| compound | symmetry | theory | remark | K0 [GPa] |
|---|---|---|---|---|
| In2AlGaSe6 | P1 | r²SCAN | - | 30 |
| AgCu | Cmmm, no. 65 | EAM (force field) | - | 126 |
| Ag3AuSn | Cm, no. 8 | PET-OMat-S (machine-learned potential) | - | 82 |
| TiRuIr2O8 | Imm2 | MACE-MPA-0 (machine-learned potential) | - | 242 |
| La6AuAg2 | P-3m1 | PET-OMAD-S (machine-learned potential) | - | 44 |
| ordered MgSn0.5Si0.5As2 | I-4, no. 82 | PET-OMAD-S (machine-learned potential) | - | 54 |
| Zr4RuRh3 | Amm2 | GGA-PBEsol | - | 182 |
| CsFe2SbP | Cmcm, no. 63 | PET-OMat-S (machine-learned potential) | - | 34 |
| Ta2Fe3Ga | P6_3/mmc, no. 194 | SevenNet-l3i5 (machine-learned potential) | - | 179 |
| LaYBi | P4/nmm, no. 129 | PET-MAD-S 1.6 (machine-learned potential) | - | 57 |
| Ga2Se5 | C2/m | rVV10 | - | 24 |
| VInO3 | R3c, no. 161 | MACE-MPA-0 (machine-learned potential) | - | 180 |
| NbAu5 | P2/m | r²SCAN | - | 161 |
| Be2Zn3SSe4 | I-4m2, no. 119 | GGA-PBEsol | - | 73 |
| Cs2CdAsH | P2_1/m, no. 11 | GGA-PBEsol | - | 15 |
| LaPdGeP | P4/nmm, no. 129 | GGA-PBEsol | - | 89 |
| ordered NbCoSi0.5Ge0.5 | P-4m2, no. 115 | r²SCAN | - | 203 |
| K3Ba6Bi2SbO3 | C2/m, no. 12 | SevenNet-l3i5 (machine-learned potential) | - | 36 |
| Sc5CN4 | I4/m, no. 87 | GGA-PBEsol | - | 201 |
| LaPtGeSi | P2_1/m, no. 11 | GGA-PBEsol | doubtful: it relaxed to a cell whose proportions differ from the given one's by over 8% | 118 |
| Zr2NiPt | Pmc2_1, no. 26 | r²SCAN | - | 161 |
| Mo4Ru5Rh3Co4 | Fmm2, no. 42 | PET-OMat-S (machine-learned potential) | - | 249 |
| ordered LaIn0.25Ga0.75 | R-3m, no. 166 | PET-MAD-S 1.6 (machine-learned potential) | - | 48 |
| ordered CdGeP1.5As0.5 | C2, no. 5 | PET-OMat-S+D3(BJ) (machine-learned potential) | - | 67 |
| Ti4FeRu3Al8 | P-43m | MACE-MPA-0+D3(BJ) (machine-learned potential) | - | 182 |
| Zr3PtNi2Zn3 | P-62m, no. 189 | GGA-PBEsol | - | 152 |
| NiCu2Al | I4/mmm, no. 139 | MACE-MPA-0 (machine-learned potential) | - | 141 |
| Ta2RuCo3Ni2 | Cmmm, no. 65 | r²SCAN | - | 236 |
| Mg4In3 | Immm, no. 71 | MACE-MPA-0 (machine-learned potential) | - | 37 |
| ordered In0.2Ga0.8P0.2Sb0.8 | R3m, no. 160 | GGA-PBEsol | - | 53 |
| TaRuRhGa | I-4m2, no. 119 | PET-OMAD-S (machine-learned potential) | - | 231 |
| Ga2Ge2O7 | P21/c | GGA-PBEsol | - | 108 |